GGA-PBE predicts that Sb substituting for Si in thortveitite (Sc2Si2O7) (C2/m) (1 in 6) (remark: doubtful) has a substitution energy of 7.0 eV.

rVV10 gives the point defect Au_Ge in GeBi2Te4 (R3m, #160) (1/4 substitution) a substitution energy of 0.6 eV.

PET-OMat-S (machine-learned potential) predicts that the point defect Br_Te in Sn2S2SeTe (P3m1, #156) (ε_biaxial = -2%, strain plane (0001) in the ordered-cell basis, doping level 1/4) (remark: doubtful: it includes the strain energy of another functional's geometry) has a substitution energy of -1.2 eV.

WC gives the point defect Sn_Al in ordered Ga0.5Al0.5As (P3m1, #156) ((0001)-oriented, in-plane biaxial strain of -0.8%, 1 of 9 sites doped) (remark: doubtful: it includes the strain energy of another functional's geometry) a substitution energy of 1.9 eV.

MACE-MPA-0+D3(BJ) (machine-learned potential) gives the point defect O_N (next to 3 Al and 3 Y) in YScAl2N4 (R-3m, #166) (1/16 substitution) a substitution energy of -2.8 eV.

GGA-PBE predicts that the point defect Mo_Ta (7-fold site) in TaNbO5 (Pmm2, #25) (1/4 substitution) has a substitution energy of 3.9 eV.

GGA-PBEsol gives the point defect Fe_Co (site 1 of 2) in Co2Si (Pnma, #62) (1/16 substitution) a substitution energy of 0.3 eV.

GGA-PBE gives the point defect Sc_Ti in TiSiC2 (R3m, #160) (ε_biaxial = -1%, strain plane (0001) in the ordered-cell basis, doping level 1/16) (remark: doubtful: it includes the strain energy of another functional's geometry) a substitution energy of 1.7 eV.

vdW-DF-cx predicts that Hf substituting for Zr in ZrTi3Si4 (Pm) (1 in 4) (remark: doubtful: it includes the strain energy of another functional's geometry) has a substitution energy of 0.2 eV.

GGA-PBEsol predicts that the point defect Sb_Ge (site 1 of 5) in ordered Sn0.5Ge0.5 (Cm, #8) (1/15 substitution) has a substitution energy of 0.3 eV.

SevenNet-l3i5 (machine-learned potential) gives the point defect Sn_Si in FeB-type TiSi (1/16 substitution) a substitution energy of 1.9 eV.

PW91 predicts that the point defect Sb_Ge (site 1 of 4) in SnGe4Si7 (P1, #1) (1/8 substitution) (remark: doubtful: it includes the strain energy of another functional's geometry) has a substitution energy of 0.9 eV.

LAK predicts that Lu substituting for Sr in SrCu2O2 (Fddd) (1 in 6) (remark: doubtful: it includes the strain energy of another functional's geometry) has a substitution energy of 0.7 eV.

PBE+D3 predicts that Al substituting for Si in GeSiO4 (P-421m) (1 in 4) (remark: doubtful: it includes the strain energy of another functional's geometry) has a substitution energy of 0.5 eV.

MACE-MPA-0 (machine-learned potential) predicts that the point defect Cu_Pd in PdS2 (Pbca, #61) (1/8 substitution) (remark: doubtful: it includes the strain energy of another functional's geometry) has a substitution energy of 0.7 eV.

GGA-PBE predicts that the point defect Mg_Sr in cubic SrTiO3 (1/7 substitution) (remark: doubtful: it includes the strain energy of another functional's geometry) has a substitution energy of 3.4 eV.